First-principles data

Compound	Space group	Case	Method	Remark	Result
Zr₃CN₂	P6̄m2, #187	O_N (site 1 of 2), 1 in 12	GGA-PBEsol	doubtful: the average over energy may be far from the value at the Fermi level itself, and can even change the other way	density of states within about 0.4 eV of the Fermi level 0.263 states/eV per atom
LaCo4Ga	P-6m2	Zn substituting for Ga, 1 in 6	r²SCAN	-	density of states within about 0.4 eV of the Fermi level 0.935 states/eV per atom; spin polarisation near the Fermi level -55.04 %; net spin moment of the cell 32.75 μB; largest spin moment on one atom 1.815 μB
MoAl₅	P6₃22, #182	In_Mo, 1 in 8	r²SCAN	-	density of states within about 0.4 eV of the Fermi level 0.275 states/eV per atom
Ag₃In	C2/m, #12	Zn_In, 1 in 8	HSE	-	density of states within about 0.4 eV of the Fermi level 0.270 states/eV per atom
Ca₆VO₈	Fm3̄m, #225	Cu_Ca, 1 in 12	r²SCAN	doubtful: the average over energy may be far from the value at the Fermi level itself, and can even change the other way	density of states within about 0.4 eV of the Fermi level 0.136 states/eV per atom
La₃IrPt₂	C2/m, #12	-	GGA-PBEsol	-	density of states within about 0.4 eV of the Fermi level 0.577 states/eV per atom; shear modulus (Hill average) 28.44 GPa; Young's modulus (Hill average) 77.70 GPa; Poisson's ratio (Hill average) 0.366; longitudinal speed of sound in a polycrystal 3.506 km/s; transverse speed of sound in a polycrystal 1.611 km/s
HfTiTe₄	P3̄m1, #164	I_Te (site 2 of 4), 1 in 24	rev-vdW-DF2	-	density of states within about 0.4 eV of the Fermi level 0.488 states/eV per atom
α-FeMoO₄	-	-	OFR2	-	density of states within about 0.4 eV of the Fermi level 0.317 states/eV per atom; spin polarisation near the Fermi level -99.86 %; largest spin moment on one atom 3.604 μB
RhPd2Cu9	P4/mmm	Pt substituting for Pd, 1 in 8	r²SCAN	-	density of states within about 0.4 eV of the Fermi level 0.555 states/eV per atom
BiSbAs2	R3m	-	r²SCAN	-	density of states within about 0.4 eV of the Fermi level 0.160 states/eV per atom
Ca₂RhNiGe₂	P4̄m2, #115	Fe_Rh, 1 in 4	HSE03	-	density of states within about 0.4 eV of the Fermi level 0.435 states/eV per atom; spin polarisation near the Fermi level 9.14 %; net spin moment of the cell 5.779 μB; largest spin moment on one atom 2.899 μB
cubic Laves phase YbCo₂	-	Ti_Yb, 12.5% Ti	PBEsol+SOC	4f moments left out	density of states within about 0.4 eV of the Fermi level 1.287 states/eV per atom; net spin moment of the cell 11.2 μB; largest spin moment on one atom 0.901 μB; largest orbital moment on one atom, in size 0.079 μB
Hf₂ZrNbS₈	P3m1, #156	Br_S (site 1 of 8), 1 in 32	HISS	-	density of states within about 0.4 eV of the Fermi level 0.243 states/eV per atom
Y3Zr2N4	P-3m1	-	DFT-LDA	-	density of states within about 0.4 eV of the Fermi level 0.402 states/eV per atom
ScAsTe	P4/nmm, #129	-	r2SCAN+SOC	-	density of states within about 0.4 eV of the Fermi level 0.301 states/eV per atom
mitrofanovite Pt3Te4	R-3m	Ir substituting for Pt (next to 3 Pt and 3 Te), 8.33% Ir	MS-B86bl	-	density of states within about 0.4 eV of the Fermi level 0.346 states/eV per atom
Ba₆Ca₂Ru₄O₁₇Cl	C2/m, #12	-	HSE	-	density of states within about 0.4 eV of the Fermi level 0.432 states/eV per atom
La₂Ir₄AsP₃	P4̄m2, #115	Ga_As, 1 in 4	GGA-PBEsol	-	density of states within about 0.4 eV of the Fermi level 0.479 states/eV per atom
InBP₂	R3m, #160	Ge_In (site 2 of 2), 1 in 8	GGA-PBEsol	-	density of states within about 0.4 eV of the Fermi level 0.209 states/eV per atom
Hf8C3N3S2	P-3m1	-	r2SCAN+D3(BJ)-ATM	-	density of states within about 0.4 eV of the Fermi level 0.273 states/eV per atom
Hf6CN	P-31c	-	GGA-PBEsol	-	density of states within about 0.4 eV of the Fermi level 0.742 states/eV per atom
Ti5Nb2Au	I4/mmm	-	r²SCAN	-	density of states within about 0.4 eV of the Fermi level 1.411 states/eV per atom
Ca4Ni3Bi8	P-4m2	neutral Ni vacancy (site 3 of 3), 30-atom cell	r2SCAN+rVV10	-	density of states within about 0.4 eV of the Fermi level 0.606 states/eV per atom
Ca2Zn7Al	P-4m2	-	r2SCAN-L	-	density of states within about 0.4 eV of the Fermi level 0.472 states/eV per atom
Al4N2PAs	P3m1	Se substituting for As, 1 in 4	HSE	-	density of states within about 0.4 eV of the Fermi level 0.113 states/eV per atom
Ni₃Cu₃Al₂	R3m, #160	-	MS-PBEl	-	density of states within about 0.4 eV of the Fermi level 0.530 states/eV per atom
Hf₂VC₃	I4/mmm, #139	-	HSE	-	density of states within about 0.4 eV of the Fermi level 0.269 states/eV per atom
Ca₂Ag₄Sn₃Ge	Amm2, #38	-	MS-PBEl	-	density of states within about 0.4 eV of the Fermi level 0.355 states/eV per atom
Ta5CN4	P-6m2	W substituting for Ta (site 3 of 3), 20% W	GGA-PBEsol	-	density of states within about 0.4 eV of the Fermi level 0.232 states/eV per atom
MgLaCu	P6̄2m, #189	neutral v_Cu (9-fold site), 27-atom cell	r2SCAN+SOC	-	density of states within about 0.4 eV of the Fermi level 0.848 states/eV per atom
Co₄Pt₅Cu	P4/mmm, #123	-	WC	-	density of states within about 0.4 eV of the Fermi level 1.077 states/eV per atom; spin polarisation near the Fermi level -51.43 %; largest spin moment on one atom 1.939 μB
NbCuIn₂	P4/mmm, #123	-	HSE	-	density of states within about 0.4 eV of the Fermi level 0.203 states/eV per atom